First-principles data

SCAN+rVV10 predicts that LaIBr [P2_1/m] has a DOS near E_F (about ±0.4 eV) of 0.629 states/eV per atom.
DFT-PBEsol gives a neutral indium vacancy (V(In)) (next to 2 As and 2 P) in In4NP2As [Pmm2] (calculated in a cell of 32 atoms) a DOS near E_F (about ±0.4 eV) of 0.287 states/eV per atom.
DFT-HSE06 predicts that ZrNbMoIr [F-43m] has a DOS near E_F (about ±0.4 eV) of 0.299 states/eV per atom.
DFT-r2SCAN gives a cobalt-on-palladium substitution (Co(Pd)) (site 1 of 5) in NbPd14Zn [P4/mmm] (substitution level 1/28) a DOS near E_F (about ±0.4 eV) of 0.895 states/eV per atom, a spin polarisation of the electronic states near the Fermi level of -5.54 %, a M_tot per cell of 3.435 μ_B and a highest spin moment of any atom of 2.459 μ_B.
optB88-vdW gives U4B3C5 [Pmm2] a DOS near E_F (about ±0.4 eV) of 1.219 states/eV per atom.
optB88-vdW predicts that Sc4RuCu2Ga [R-3m] has a DOS near E_F (about ±0.4 eV) of 0.616 states/eV per atom.
r2SCAN+D3(BJ) gives Zn2ScAs2 [P-3m1] a DOS near E_F (about ±0.4 eV) of 0.416 states/eV per atom.
r2SCAN+D3(BJ) predicts that a niobium-on-molybdenum substitution (Nb(Mo)) in Sn2Mo2S7Te [Cm] (substitution level 1/6) has a DOS near E_F (about ±0.4 eV) of 0.368 states/eV per atom.
DFT-r2SCAN predicts that a neutral nickel vacancy (V(Ni)) (site 2 of 3) in Ni3Cu [I4/mmm] (calculated in a cell of 32 atoms) has a DOS near E_F (about ±0.4 eV) of 1.056 states/eV per atom, a spin polarisation of the electronic states near the Fermi level of -67.98 %, a M_tot per cell of 13.89 μ_B and a highest spin moment of any atom of 0.748 μ_B.
DFT-PBEsol predicts that a neutral rhodium vacancy (V(Rh)) in RhCo2Ni [P4mm] (calculated in a cell of 32 atoms) has a DOS near E_F (about ±0.4 eV) of 1.311 states/eV per atom, a spin polarisation of the electronic states near the Fermi level of -35.13 %, a M_tot per cell of 36.51 μ_B and a highest spin moment of any atom of 1.825 μ_B.
HISS gives a palladium-on-gold substitution (Pd(Au)) (site 3 of 3) in La2Au4CuGa3 [P-4m2] (doped with 12.5% palladium) a DOS near E_F (about ±0.4 eV) of 0.452 states/eV per atom.
DFT-PBEsol gives a neutral scandium-on-indium antisite defect (Sc(In)) in ScIn [P4/mmm] (calculated in a cell of 32 atoms) a DOS near E_F (about ±0.4 eV) of 0.947 states/eV per atom.
mBEEF gives UNi4Al [F-43m] a DOS near E_F (about ±0.4 eV) of 1.732 states/eV per atom.
optB88-vdW gives Nb3Cr3C [Fd-3m] (remark: doubtful: the average over energy may be far from the value at the Fermi level itself, and can even change the other way) a DOS near E_F (about ±0.4 eV) of 0.870 states/eV per atom.
DFT-PBEsol predicts that Li substituting for Ag in Ba2Ag [P-3m1] (1 in 9) has a DOS near E_F (about ±0.4 eV) of 1.111 states/eV per atom.
DFT (LDA) gives a germanium-on-cobalt substitution (Ge(Co)) in CoSn2 [I4/mcm] (substitution level 1/8) a DOS near E_F (about ±0.4 eV) of 0.580 states/eV per atom.
DFT-r2SCAN predicts that a cobalt-on-rhodium substitution (Co(Rh)) in A15 Cr3Rh (substitution level 1/8) (remark: doubtful: the cells may be in different spin or electronic states, so their differences needn't come from the stated change) has a DOS near E_F (about ±0.4 eV) of 0.704 states/eV per atom, a spin polarisation of the electronic states near the Fermi level of -0.49 %, a M_tot per cell of 1.905 μ_B and a highest spin moment of any atom of 2.626 μ_B.
WC gives a germanium-on-aluminum substitution (Ge(Al)) (site 2 of 7) in Ni4Cu3Al7 [Amm2] (doped with 14.3% germanium) a DOS near E_F (about ±0.4 eV) of 0.298 states/eV per atom.
DFT (LDA) predicts that a neutral selenium-on-silver antisite defect (Se(Ag)) (site 1 of 2) in Ag2CuAlSe4 [I-4] (calculated in a cell of 32 atoms) has a DOS near E_F (about ±0.4 eV) of 0.549 states/eV per atom.
r2SCAN+SOC predicts that a neutral titanium-on-molybdenum antisite defect (Ti(Mo)) (8-fold site) in TiMo [Pmmn] (calculated in a cell of 32 atoms) has a DOS near E_F (about ±0.4 eV) of 1.004 states/eV per atom.
DFT-PBEsol gives Mn6GeGa [Amm2] a DOS near E_F (about ±0.4 eV) of 1.179 states/eV per atom, a spin polarisation of the electronic states near the Fermi level of 31.91 % and a highest spin moment of any atom of 1.616 μ_B.
r2SCAN+SOC gives Ba2Ga3Sn5 [P-4m2] a DOS near E_F (about ±0.4 eV) of 0.388 states/eV per atom.
DFT-PBEsol gives a neutral P-on-Ti antisite in TiIrP [Pnma] (24-atom cell) a DOS near E_F (about ±0.4 eV) of 0.423 states/eV per atom.
DFT-PBEsol predicts that a neutral iridium vacancy (V(Ir)) (site 1 of 2) in MgIr3 [I4/mmm] (calculated in a cell of 32 atoms) has a DOS near E_F (about ±0.4 eV) of 0.774 states/eV per atom.